{"compound": "Ti4Mn4Co4Sn3Ge", "space_group": "P-43m", "method": "PBEsol", "polycrystalline transverse sound velocity [km s⁻¹]": 3.530, "Debye temperature from elastic constants [K]": 497.1}
{"compound": "La6AlCrO2", "space_group": "Fm-3m", "method": "MACE-MPA-0 (machine-learned potential)", "polycrystalline transverse sound velocity [km s⁻¹]": 2.186, "Debye temperature from elastic constants [K]": 245.4}
{"compound": "Au₃CuIr₂Ni₁₀", "space_group": "Pmmm, orthorhombic", "method": "SevenNet-l3i5 (machine-learned potential)", "polycrystalline transverse sound velocity [km s⁻¹]": 2.176, "Debye temperature from elastic constants [K]": 312.0}
{"compound": "Cs2PtIClBr2", "space_group": "Pm", "method": "PBEsol", "polycrystalline transverse sound velocity [km s⁻¹]": 1.121, "Debye temperature from elastic constants [K]": 107.7}